Task: estimate the GW (G₀W₀@r²SCAN) result for In2SSe2 (Cc, #9) (start: r²SCAN).
Answer: calculated Eg 2.20 eV